| Compound | System | Method | Remark | Result |
|---|---|---|---|---|
| near-interface V_Al, SiO₂ on the polar faces of Al₀.₂₅Ga₀.₇₅N | 0.6 Å into the Al0.25Ga0.75N from interface 1, the metal face, (0001), of Al0.25Ga0.75N against SiO2, at a site bonded to 3 N + 1 O | HSE06 hybrid DFT | one site in one model; a broken-symmetry spin state; this method missed its lab check | Hubbard U of the defect level, U_eff, with q = -1 as the middle charge state 0.75 eV |
| an As vacancy near the interface of Al2O3 on Ga-terminated GaAs(001) | 1.7 Å into the GaAs from interface 1, the upper cation-terminated (001) face of GaAs against Al2O3, at a site bonded to 4 Ga | HISS | one site in one model; the defect moves or rebonds away from this site; includes a wider rearrangement of the stack; not converged with the cell's size; the same calculation in HSE06 missed its lab check | Hubbard U of the defect level, U_eff, with q = -1 as the middle charge state 0.63 eV; Hubbard U of the defect level, U_eff, with q = -2 as the middle charge state -1.09 eV |
| interstitial-type O defect near the boundary of non-crystalline HfO₂ on non-crystalline Al₂O₃ | 1.5 Å from interface 1 in a-Al₂O₃, bonded to 2 O for q = +2 and to 2 Al + 1 Hf for q = -2 | TASK | one site in one model; the same calculation in HSE06 missed its lab check | Hubbard U of the defect level, U_eff, with q = +1 as the middle charge state 0.33 eV |
| As vacancy near the pseudomorphic In₀.₅Al₀.₅As/In₀.₅Ga₀.₅As(001) interface | In₀.₅Al₀.₅As side of interface 1, d = 2.2 Å, NN = 2 Al + 2 In | r2SCAN meta-GGA | one site in one model; the same calculation in HSE06 missed its lab check | Hubbard U of the defect level, U_eff, with q = 0 as the middle charge state -0.10 eV |
| oxygen interstitial near the interface between monoclinic HfO₂(001) and amorphous SiO₂ | 6.3 Å into the monoclinic HfO2 from interface 1, bonded to 3 Hf + 1 O at charge +2, bonded to 3 Hf at charge -2 | r2SCAN meta-GGA | one site in one model; the same calculation in HSE06 missed its lab check | Hubbard U of the defect level, U_eff, with q = +1 as the middle charge state -0.26 eV; Hubbard U of the defect level, U_eff, with q = 0 as the middle charge state 1.11 eV |
| V_Ga near the SiO₂/(11̄00)-oriented GaN interface | GaN side of interface 2, d = 0.6 Å, NN = 3 N + 1 O | HSE06 hybrid DFT | one site in one model; a nearby site is lower; a lower state of another sort isn't counted; includes a wider rearrangement of the stack; not converged with the cell's size; this method missed its lab check | Hubbard U of the defect level, U_eff, with q = -1 as the middle charge state -0.40 eV; Hubbard U of the defect level, U_eff, with q = -2 as the middle charge state -0.26 eV |
| interstitial H near the interfaces of HfO₂ over SiO₂ on Si(110) | 0.1 Å into the Si from interface 1, the upper (110) face of Si against SiO2, bonded to 1 O at charge +1, bonded to 1 Si at charge -1 | HISS | one site in one model; its rebonding leaves an atom further out short of a bond; its depth differs with its charge; the same calculation in HSE06 missed its lab check | Hubbard U of the defect level, U_eff, with q = 0 as the middle charge state -0.10 eV |
| V_In close to the interface of HfO₂ and In-terminated InAs(001) | 6.7 Å into the InAs from interface 2, the lower cation-terminated (001) face of InAs against HfO2, at a site bonded to 4 As | r2SCAN meta-GGA | one site in one model; the defect moves or rebonds away from this site; a broken-symmetry spin state; the same calculation in HSE06 missed its lab check | Hubbard U of the defect level, U_eff, with q = 0 as the middle charge state -0.12 eV; Hubbard U of the defect level, U_eff, with q = -1 as the middle charge state -0.37 eV |
| gallium vacancy near the interface of Al₂O₃ with the As-terminated (001) surface of In₀.₅Ga₀.₅As | 5.4 Å into the In₀.₅Ga₀.₅As from interface 1, the upper As-terminated (001) face of In₀.₅Ga₀.₅As against Al₂O₃, site bonded to 4 As | TASK | one site in one model; the defect moves or rebonds away from this site; not converged with the cell's size; the same calculation in HSE06 missed its lab check | Hubbard U of the defect level, U_eff, with q = +1 as the middle charge state 1.31 eV; Hubbard U of the defect level, U_eff, with q = 0 as the middle charge state -0.57 eV; Hubbard U of the defect level, U_eff, with q = -1 as the middle charge state 0.05 eV |
| interstitial O near the interface of amorphous ZrO2 on amorphous Al2O3 | 4.3 Å into the amorphous ZrO2 from interface 1, bonded to 1 O + 2 Zr at charge +2, bonded to 3 Zr at charge -2 | r2SCAN meta-GGA | one site in one model; its depth differs with its charge; the same calculation in HSE06 missed its lab check | Hubbard U of the defect level, U_eff, with q = 0 as the middle charge state 1.37 eV; Hubbard U of the defect level, U_eff, with q = -1 as the middle charge state -0.78 eV |
| oxygen interstitial (O_i) in amorphous In₂O₃ | site hosting a peroxo group at defect charge 0, one O bound to two In (2.21, 2.42 Å) and the other to three In (2.25, 2.32, 2.56 Å) | r2SCAN meta-GGA | a learned potential made the glass; not checked against measurements, and a related check on crystals missed; a single hole may be bound too weakly; one site in one model | effective Hubbard correlation energy U of the defect 0.01 eV |
| interstitial O near the SiO₂/Si(110) interface | site in a-SiO₂ at 4.8 Å from interface no. 1, coordinated by 2 Si in the 0 state and by 2 Si in the -2 state | r2SCAN meta-GGA | one site in one model; the defect moves or rebonds away from this site; not converged with the cell's size; its depth differs with its charge; the same calculation in HSE06 missed its lab check | Hubbard U of the defect level, U_eff, with q = -1 as the middle charge state -1.25 eV |
| near-interfacial Sn atom occupying one Si site in a stack of SiO₂ on the polar planes of 4H-SiC | 1.2 Å into the amorphous SiO2 from interface 2, the C face, (000-1), of 4H-SiC against SiO2, at a site bonded to 1 C + 3 O | HSE06 hybrid DFT | one site in one model; includes a wider rearrangement of the stack; its depth differs with its charge; this method missed its lab check | Hubbard U of the defect level, U_eff, with q = -1 as the middle charge state 0.33 eV |
| single N-for-O substitution in an amorphous oxide with cation composition In:Ga:Zn = 2:1:3 | replacing O at a site with unrelaxed neighbours Ga at 1.86 Å, Zn at 1.95 Å, Ga at 1.95 Å | DD-PBE0 | a learned potential made the glass; not checked against measurements, and a related check on crystals missed; a single hole may be bound too weakly; one site in one model | effective Hubbard correlation energy U of the defect -1.05 eV |
| interstitial H near the interface of pseudomorphic Si on Si0.75Ge0.25(001) | 6.8 Å into the Si from interface 1, bonded to 2 Si at charge +1, bonded to 1 Si at charge -1 | HISS | one site in one model; its depth differs with its charge; the same calculation in HSE06 missed its lab check | Hubbard U of the defect level, U_eff, with q = 0 as the middle charge state -0.22 eV |
| V_Ge near the SiO₂/Si₀.₅Ge₀.₅(001) interface with Si₀.₅Ge₀.₅ coherently strained to Si | Si₀.₅Ge₀.₅ side of interface 1, d = 6.4 Å, NN = 2 Ge + 2 Si | HSE06 hybrid DFT | one site in one model; a nearby site is lower; a lower state of another sort isn't counted; the defect moves or rebonds away from this site; this method missed its lab check | Hubbard U of the defect level, U_eff, with q = -3 as the middle charge state 0.25 eV |
| As vacancy near the Al₂O₃/In-terminated InAs(001) interface | 2.0 Å into the InAs from interface 1, the upper cation-terminated (001) face of InAs against Al₂O₃, site bonded to 4 In | HSE06 hybrid DFT | one site in one model; includes a wider rearrangement of the stack; the defect moves or rebonds away from this site; a charge may be bound only by the small cell; this method missed its lab check | Hubbard U of the defect level, U_eff, with q = -1 as the middle charge state 0.84 eV |
| V_Ga near the Al₂SiO₅/(0001)-oriented GaN interface | GaN (0001̄) N-face against Al₂SiO₅, interface 2, 4.1 Å into GaN, site bonded to 4 N | HISS | one site in one model; the defect moves or rebonds away from this site; includes a wider rearrangement of the stack; not converged with the cell's size; an unsure charge correction; the same calculation in HSE06 missed its lab check | Hubbard U of the defect level, U_eff, with q = +3 as the middle charge state 0.14 eV |
| V_O near the orthorhombic Hf₀.₅Zr₀.₅O₂(100)/amorphous Al₂O₃ interface | o-Hf₀.₅Zr₀.₅O₂, 2.8 Å from interface 2, 2×Hf + 2×Zr coordination | TASK | one site in one model; the same calculation in HSE06 missed its lab check | Hubbard U of the defect level, U_eff, with q = +1 as the middle charge state 0.19 eV; Hubbard U of the defect level, U_eff, with q = 0 as the middle charge state 1.23 eV; Hubbard U of the defect level, U_eff, with q = -1 as the middle charge state 0.30 eV |
| In_Si near the a-SiO₂/a-InGaZnO₄ interface (model 2) | distance to interface 1 = 5.7 Å, in a-SiO₂, O coordination number 4 | TASK | one site in one model; involves a charge at which the stack's own anions bond to each other; the same calculation in HSE06 missed its lab check | Hubbard U of the defect level, U_eff, with q = 0 as the middle charge state 0.65 eV |
| oxygen vacancy near the a-HfO₂/a-In₂O₃ interface | distance to interface 1 = 3.7 Å, in a-In₂O₃, In coordination number 3 | HISS | one site in one model; a lower structure may be missing; the same calculation in HSE06 missed its lab check | Hubbard U of the defect level, U_eff, with q = +1 as the middle charge state -0.72 eV |
| gallium vacancy near the heterointerface of pseudomorphic Al₀.₂₅Ga₀.₇₅N grown on GaN(0001) | 4.2 Å from interface 1 toward the Al₀.₂₅Ga₀.₇₅N interior, Ga-face ((0001)) GaN abutting Al₀.₂₅Ga₀.₇₅N, 4 N neighbour shell | HSE06 hybrid DFT | one site in one model; a broken-symmetry spin state; this method missed its lab check | Hubbard U of the defect level, U_eff, with q = 0 as the middle charge state 0.71 eV |
| As vacancy near the pseudomorphic In₀.₅Ga₀.₅P/GaAs(001) interface | 4.9 Å from the interface 1 plane, in GaAs, coordinated to 4 Ga | r2SCAN meta-GGA | one site in one model; the same calculation in HSE06 missed its lab check | Hubbard U of the defect level, U_eff, with q = +2 as the middle charge state -0.26 eV; Hubbard U of the defect level, U_eff, with q = +1 as the middle charge state 0.91 eV; Hubbard U of the defect level, U_eff, with q = 0 as the middle charge state -0.03 eV |
| H interstitial near Si₃N₄ on both polar faces of Al₀.₂₅Ga₀.₇₅N | 2.0 Å into the amorphous Si3N4 from interface 2, the N face, (000-1), of Al0.25Ga0.75N against Si3N4, bonded to 1 N at charge +1, bonded to 1 N at charge -1 | HSE06 hybrid DFT | one site in one model; includes a wider rearrangement of the stack; the defect moves or rebonds away from this site; the H stays a proton, with its electrons on the stack's own atoms; not converged with the cell's size; this method missed its lab check | Hubbard U of the defect level, U_eff, with q = 0 as the middle charge state -2.26 eV |
| O at an interstitial site in low-density amorphous InGaZnO₄, ρ = 5.53 g cm⁻³ | at a site where it rests at charge 0 as a peroxide ion, with O bonded to Zn at 2.00 Å, Ga at 2.05 Å, In at 2.38 Å, and O bonded to Zn at 1.97 Å, Zn at 2.11 Å | r2SCAN meta-GGA | a learned potential made the glass; not checked against measurements, and a related check on crystals missed; a single hole may be bound too weakly; one site in one model; includes a lasting rearrangement of the glass | effective Hubbard correlation energy U of the defect 0.75 eV |
| interstitial-type N defect near the boundary of non-crystalline HfO₂ on non-crystalline InGaZn₄O₇ | 0.6 Å into the amorphous HfO2 from interface 2, bonded to 3 O at charge +5, bonded to 1 Hf + 1 In + 1 O + 1 Zn at charge -1 | TASK | one site in one model; includes a wider rearrangement of the stack; not converged with the cell's size; its depth differs with its charge; the same calculation in HSE06 missed its lab check | Hubbard U of the defect level, U_eff, with q = +4 as the middle charge state -0.04 eV; Hubbard U of the defect level, U_eff, with q = +3 as the middle charge state 0.30 eV; Hubbard U of the defect level, U_eff, with q = +2 as the middle charge state 0.17 eV |
| single Ge vacancy in the near-interface region of Al₂O₃ on (001)-oriented Ge | at a depth of 3.3 Å in the Ge from interface 1, between its upper (001) surface and Al₂O₃, site bound to 4 Ge | r2SCAN meta-GGA | one site in one model; not converged with the cell's size; the same calculation in HSE06 missed its lab check | Hubbard U of the defect level, U_eff, with q = -3 as the middle charge state 0.25 eV |
| V_Si near the interface of HfO₂/SiO₂ on Si₀.₇₅Ge₀.₂₅(001) strained to Si | in Si₀.₇₅Ge₀.₂₅, 1.6 Å off interface 4, lower face (001) of Si₀.₇₅Ge₀.₂₅ against SiO₂, bonded to 4 Si | r2SCAN meta-GGA | one site in one model; the defect moves or rebonds away from this site; includes a wider rearrangement of the stack; not converged with the cell's size; the same calculation in HSE06 missed its lab check | Hubbard U of the defect level, U_eff, with q = +1 as the middle charge state 0.57 eV; Hubbard U of the defect level, U_eff, with q = 0 as the middle charge state 0.90 eV |
| O interstitial near the interface of a-Al₂O₃ and the (2̄01) face of β-phase Ga₂O₃ | 0.7 Å into the β-Ga2O3 from interface 1, bonded to 1 Al + 1 Ga + 1 O at charge +1, bonded to 3 Al at charge -2 | HISS | one site in one model; the defect moves or rebonds away from this site; its depth differs with its charge; the same calculation in HSE06 missed its lab check | Hubbard U of the defect level, U_eff, with q = 0 as the middle charge state 2.36 eV; Hubbard U of the defect level, U_eff, with q = -1 as the middle charge state -0.66 eV |
| interstitial O in amorphous Ga-Zn oxide (Ga:Zn = 5:1) | at a site where it rests at charge 0 as a peroxide ion, with O bonded to Ga at 1.92 Å, Ga at 2.02 Å, and O bonded to Zn at 1.99 Å, Ga at 2.05 Å | HSE06 hybrid DFT | a learned potential made the glass; not checked against measurements, and a related check on crystals missed; a single hole may be bound too weakly; one site in one model | effective Hubbard correlation energy U of the defect -0.18 eV |
| N_O near the a-Al₂O₃/a-InGa₃Zn₂O₈ interface | z = 1.8 Å into a-Al₂O₃ (z = 0 at interface 1), bonding neighbors: 2 Al, 1 Ga | HSE06 hybrid DFT | one site in one model; this method missed its lab check | Hubbard U of the defect level, U_eff, with q = 0 as the middle charge state 0.54 eV |
| interstitial O near the interfaces of ZrO₂ over SiO₂ on Si(001) | SiO₂ on the top face of Si(001), in the amorphous SiO₂ 0.9 Å from interface 1, 2-fold Si-coordinated at charge +1, 2-fold at charge -2 | HISS | one site in one model; its rebonding leaves an atom further out short of a bond; the defect moves or rebonds away from this site; not converged with the cell's size; the same calculation in HSE06 missed its lab check | Hubbard U of the defect level, U_eff, with q = 0 as the middle charge state 0.63 eV |